Simulation summary

outward diffusion of N at the Si/Ti-terminated TiSi(210) surface, axes b < c < a, 1.0 N atoms/nm², from its most stable site 2.15 to 4.3 Å deep to that up to 2.15 Å deep; RPBE on rescaled rev-vdW-DF2 geometries (remark: not checked against measurements); overall barrier height excluding zero-point energy: 0.71 eV
zincblende SiC, Si-site Nb, charge state +1; PBEsol (partly with r2SCAN force constants) + T-matrix (remark: not checked against measurements; the defect's scattering is probably a little low; a charged defect's resonance can depend on the cell's size; from a small supercell, whose images affect the defect strongly); lowest phonon resonance frequency (sharp or broad resonance) in the scattering phase shifts: 5.0 THz
polar o-ZrO2 with 6.25% of the cations replaced by Tm and 1.56% of the O sites left vacant as compensation, fully relaxed, one Zr30Tm2O63 special quasirandom structure (SQS), single-domain, x_1 along the long axis and x_3 along P, with P referenced to fluorite; GGA-PBEsol (remark: not checked against measurements); piezoelectric strain constant d33: -2.3 pm/V; piezoelectric strain constant d31: -1.2 pm/V; piezoelectric strain constant d32: -3.2 pm/V; piezoelectric strain constant d15: -2.4 pm/V; piezoelectric strain constant d24: 9.9 pm/V; d33,f (clamped film, along c): -3.79 pm/V
acid dissociation [Sr(C6H6O7)(H2O)6] ⇌ [Sr(C6H5O7)(H2O)5]⁻ + H2O + H⁺ in aqueous solution, ligand, in any protonation state: citrate; PBE0-D3(BJ)/SMD//B3LYP-D4 with 12 explicit outer waters (remark: the same calculation in ωB97M-V/SMD missed its lab check; the method's mean absolute error on like measurements is 2.2 log units); acid dissociation constant (pKa) at 25 °C: 0.9
amorphous Ta2O5 with a surface OH concentration of 4.7 per nm², reaction O-H* + AlCl3 → O-AlCl2* + HCl (first ligand exchange), 1.27 nm² slab cell; transition-state theory on RPBE//r2SCAN+rVV10 (remark: r2SCAN+rVV10 missed its lab check on barriers; a higher saddle may lie on the way; one patch of a glass that a learned potential made; other bonds change too); base-10 logarithm of the rate constant (s⁻¹) at 100 °C, with the adsorbed state as the initial state: -1.7; base-10 logarithm of the rate constant (s⁻¹) at 200 °C, with the adsorbed state as the initial state: 1.4; base-10 logarithm of the rate constant (s⁻¹) at 300 °C, with the adsorbed state as the initial state: 3.5; base-10 logarithm of the rate constant (s⁻¹) at 400 °C, with the adsorbed state as the initial state: 4.9
N-doped ZnSe (F-43m, 3.4×10²⁰ cm⁻³, 1.56% of Se sites substituted), neutral dopants in a periodic supercell, undoped r2SCAN lattice parameters, without SOC; LAK on r2SCAN geometries (remark: the same calculation in HSE06 missed its lab check); increase in the optical gap ΔE_g,opt: 0.082 eV; optical m* for p-type carriers: 0.734 m0; Drude plasma frequency: 0.803 eV
bixbyite In2O3 (space group Ia-3), Hf on In's site next to a vacancy of In, charge -1, spin 1/2, on the In site with 6 O at a mean 2.18 Å and the In site with 6 O at a mean 2.19 Å, about C1 symmetry, nucleus: In with 6 O at 2.10 to 2.27 Å, 2.22 Å from the atom with the most spin; DD-PBE0 on HSE06 geometries (remark: this charge is never the stable one); spin density integrated over the atom's Voronoi cell: -0.006 electrons
[Au(CH2N5)(OH)]- (solvent: water), linear, singlet, ligand bound by 1 ring N; ligand, in any protonation state: 5-aminotetrazolate; B3LYP-D4/C-PCM with no outer waters; Au–N(ring) bond length: 2.022 angstrom; bond length R(Au–OH): 2.014 angstrom
alpha-Al2O3 (space group R-3c, No. 167), Al-site vanadium, charge state +2, free-carrier scattering neglected, directionally averaged; HSE06 (partly with r2SCAN force constants) + T-matrix and Boltzmann transport (remark: the same calculation in r2SCAN missed its lab check on dopants that give free carriers; the defect's scattering is probably a little low); lattice heat conductivity for 1 × 10¹⁷ defects per cubic centimetre at 300 K: 37.3 W/(m K); lattice thermal conductivity κ_L (300 K, 1e18 defects/cm³): 37.2 W/(m K); phonon thermal conductivity at 300 K and a defect density of 1 × 10¹⁹ cm⁻³: 36.4 W/(m K); lattice contribution to the thermal conductivity at 300 K with 1 × 10²⁰ defects per cm³: 30.7 W/(m K); κ_lat(300 K) at a defect concentration of 1×10²¹ cm⁻³: 18.1 W/(m K)
amorphous 5:1:3 indium-gallium-zinc oxide, O atom (bonded to 1 In, 1 Ga and 2 Zn; 3.17 Å from the defect) at an O vacancy (charge 0; the missing O was bonded to 2 In and 2 Zn; nearest metals Zn at 1.6 Å, Zn at 1.7 Å, In at 2.0 Å, In at 2.3 Å and Ga at 3.3 Å); r²SCAN (remark: such values missed their lab check; a learned potential made the glass; the structure isn't a minimum in HSE06); ¹⁷O quadrupolar coupling constant C_Q: -2.04 MHz; η_Q: 0.48
O vacancy with added N near the amorphous Al2O3/amorphous InGaZnO4 interface, 0.2 Å deep in a-InGaZnO4, measured from interface 1; HSE (remark: one site in one model; a lower structure may be missing; the defect moves or rebonds away from this site; includes a wider rearrangement of the stack; its depth differs with its charge; not checked against measurements); energy gain on capture of a free N atom (positive if bound), Fermi level at the a-InGaZnO4 valence band maximum: 9.63 eV; energy released on binding a free N atom, with the Fermi level at mid-gap of amorphous InGaZnO4: 5.70 eV
clean Si(100)-p(2×2) (buckled dimers) + 13.5 F/nm², one impact of a neutral 35 eV Ar atom, incident normal to the surface, aimed at a point 0.1 Å from the highest Si atom, on a line 1.30 Å from F 0.8 Å above the top and 1.50 Å from F 0.6 Å above the top, slab at 0 K, at the time of maximum force acting on the projectile; PBEsol on r2SCAN geometries (remark: not checked against measurements; one trajectory, not a mean); potential energy referenced to the undisturbed surface and a distant projectile: 17.35 eV